DFT results

* Sn4Ge2Si3C3 in #8: PBEsol empirically predicted hardness HV 6.381 GPa, longitudinal wave velocity of the polycrystalline aggregate 5.191 km s⁻¹, transverse sound velocity vt of the polycrystalline aggregate 2.827 km s⁻¹, ΘD (elastic) 349.5 K
* Ga4AlAs4N in P1: PBEsol empirically predicted hardness HV 7.317 GPa, longitudinal wave velocity of the polycrystalline aggregate 5.336 km s⁻¹, transverse sound velocity vt of the polycrystalline aggregate 3.047 km s⁻¹, ΘD (elastic) 373.2 K
* InGaAl2B2Sb6 in #8: PBEsol empirically predicted hardness HV 4.717 GPa, longitudinal wave velocity of the polycrystalline aggregate 4.365 km s⁻¹, transverse sound velocity vt of the polycrystalline aggregate 2.436 km s⁻¹, ΘD (elastic) 272.4 K
* Al2In3NAs4 in Cm: PBEsol empirically predicted hardness HV 5.114 GPa, longitudinal wave velocity of the polycrystalline aggregate 4.729 km s⁻¹, transverse sound velocity vt of the polycrystalline aggregate 2.556 km s⁻¹, ΘD (elastic) 299.5 K
* AlInGa4P4Sb2 in #5: PBEsol empirically predicted hardness HV 5.702 GPa, longitudinal wave velocity of the polycrystalline aggregate 5.067 km s⁻¹, transverse sound velocity vt of the polycrystalline aggregate 2.858 km s⁻¹, ΘD (elastic) 330.0 K
* Al4N3P in P-43m: PBEsol empirically predicted hardness HV 12.47 GPa, longitudinal wave velocity of the polycrystalline aggregate 9.449 km s⁻¹, transverse sound velocity vt of the polycrystalline aggregate 5.268 km s⁻¹, ΘD (elastic) 750.0 K
* Ga2Al2AsP2Sb in #35: PBEsol empirically predicted hardness HV 6.137 GPa, longitudinal wave velocity of the polycrystalline aggregate 5.534 km s⁻¹, transverse sound velocity vt of the polycrystalline aggregate 3.148 km s⁻¹, ΘD (elastic) 367.0 K
* Al6As5N in #157: PBEsol empirically predicted hardness HV 6.515 GPa, longitudinal wave velocity of the polycrystalline aggregate 6.116 km s⁻¹, transverse sound velocity vt of the polycrystalline aggregate 3.372 km s⁻¹, ΘD (elastic) 411.7 K
* AlInGa2N2As2 in #6: PBEsol empirically predicted hardness HV 7.355 GPa, longitudinal wave velocity of the polycrystalline aggregate 5.514 km s⁻¹, transverse sound velocity vt of the polycrystalline aggregate 2.965 km s⁻¹, ΘD (elastic) 381.8 K
* SnSi2Ge3N8 in #6: HSE06 empirically predicted hardness HV 12.47 GPa, longitudinal wave velocity of the polycrystalline aggregate 8.023 km s⁻¹, transverse sound velocity vt of the polycrystalline aggregate 4.115 km s⁻¹, ΘD (elastic) 594.9 K
* B6AsN5 in #157: PBEsol empirically predicted hardness HV 42.49 GPa, longitudinal wave velocity of the polycrystalline aggregate 12.84 km s⁻¹, transverse sound velocity vt of the polycrystalline aggregate 8.249 km s⁻¹, ΘD (elastic) 1408 K
* In2AlGa3P6 in P1: PBEsol empirically predicted hardness HV 6.573 GPa, longitudinal wave velocity of the polycrystalline aggregate 5.745 km s⁻¹, transverse sound velocity vt of the polycrystalline aggregate 3.243 km s⁻¹, ΘD (elastic) 384.5 K
* In5GaN2P2As2 in #1: PBEsol empirically predicted hardness HV 5.168 GPa, longitudinal wave velocity of the polycrystalline aggregate 4.660 km s⁻¹, transverse sound velocity vt of the polycrystalline aggregate 2.449 km s⁻¹, ΘD (elastic) 293.6 K
* Al7GaP3As4Sb in #6: PBEsol empirically predicted hardness HV 6.089 GPa, longitudinal wave velocity of the polycrystalline aggregate 5.995 km s⁻¹, transverse sound velocity vt of the polycrystalline aggregate 3.370 km s⁻¹, ΘD (elastic) 394.9 K
* Ga2Al2As2PSb in #3: LDA empirically predicted hardness HV 6.376 GPa, longitudinal wave velocity of the polycrystalline aggregate 5.344 km s⁻¹, transverse sound velocity vt of the polycrystalline aggregate 3.072 km s⁻¹, ΘD (elastic) 357.1 K
* In4GaAlP2As4 in P1: PBEsol empirically predicted hardness HV 4.826 GPa, longitudinal wave velocity of the polycrystalline aggregate 4.590 km s⁻¹, transverse sound velocity vt of the polycrystalline aggregate 2.520 km s⁻¹, ΘD (elastic) 285.2 K